| Formula | Space group | Case | Method | Remark | Result |
|---|---|---|---|---|---|
| Ti4HfCN4 | R3m | - | DFT (LDA) | - | formation energy -1.9 eV atom⁻¹ |
| NaAu3S2 | C2/m | at 1.5 gigapascals | DFT-r2SCAN | - | a-axis lattice constant 16.55 angstrom; unit cell dimension b 4.377 angstrom; lattice constant c 8.193 angstrom; D_calc 8.530 g/cm3; mean distance to the closest neighbouring atom 2.403 angstrom; shortest center-to-vertex distance in the S coordination polyhedron 2.310 angstrom |
| ordered HfS1.5Se0.5 | P3m1 | - | DFT (LDA) | - | hole effective mass m_h* harmonically averaged over directions 0.277 m₀ |
| ordered InP0.25As0.25Sb0.5 | P3m1 | under biaxial strain of -0.75% in the (0001) plane | DFT-PBE | - | volume per atom 32 Å3/atom |
| 4H-germanium | - | under +2.25% shear between [1-100] and [0001] | GFN1-xTB (tight binding) | - | minimum optical phonon frequency ω_min at the Γ point (imaginary modes negative) 41.12 cm⁻¹ |
| Ni3Ag4 | I4/mmm | - | MACE-MPA-0 (machine-learned potential) | - | compression modulus 108 GPa |
| LaYAl2O6 | R32 | uniaxially strained by -3% along [0001] | DFT-PBE | - | strain energy 10.81 meV per atom; uniaxial normal stress (compression negative) -10.59 GPa |
| ordered BiSbSe1.5Te1.5 | Cm | under biaxial strain of +1.5% in the (001) plane | PBE+D3(BJ) | doubtful: the gap is so narrow that the bands may be crossed or inverted | calculated smallest direct gap 0.118 eV |